{"compound": "SrMg6Ga2 intermetallic", "space_group": "P4/mmm", "system": "indium dopant on a magnesium site (In_Mg) (site 1 of 3), on 1 of 24 sublattice sites", "method": "PBEsol+D3(BJ)", "remark": "doubtful: it includes the strain energy of another functional's geometry", "substitution energy [eV]": -0.52}
{"compound": "Mg2TiIr5B2", "space_group": "P4/mbm", "system": "N substituting for B, 1 in 8", "method": "MS-B86bl", "remark": "doubtful: it includes the strain energy of another functional's geometry", "substitution energy [eV]": 4.18}
{"compound": "NaCa3RuO6", "space_group": "R-3c", "system": "Mn substituting for Ru, 1 in 4", "method": "DFT (r2SCAN)", "remark": "not the ground state", "substitution energy [eV]": -1.60}
{"compound": "Ru4FeAl3 intermetallic", "space_group": "P4/mmm", "system": "cobalt dopant on an iron site (Co_Fe), on 1 of 4 sublattice sites", "method": "DFT (r2SCAN)", "remark": "doubtful: it includes the strain energy of another functional's geometry", "substitution energy [eV]": 0.72}
{"compound": "tantalum nitride (Ta2N)", "space_group": "P-31m", "system": "barium dopant on a tantalum site (Ba_Ta), on 1 of 18 sublattice sites", "method": "AM05", "remark": "doubtful: it includes the strain energy of another functional's geometry", "substitution energy [eV]": 5.85}
{"compound": "CuAl2-type FeGe2", "system": "copper dopant on a germanium site (Cu_Ge), on 1 of 16 sublattice sites", "method": "SevenNet-0 (machine-learned potential)", "substitution energy [eV]": -0.24}
{"compound": "Y2Ir3Ga", "space_group": "P63/mmc", "system": "Si substituting for Ga, 1 in 6", "method": "r2SCAN+SOC", "substitution energy [eV]": -0.67}
{"compound": "strontium palladium tin arsenide (SrPd2SnAs)", "space_group": "Cmme", "system": "silicon dopant on an arsenic site (Si_As), on 1 of 6 sublattice sites", "method": "r2SCAN-L", "remark": "doubtful: it includes the strain energy of another functional's geometry", "substitution energy [eV]": 0.37}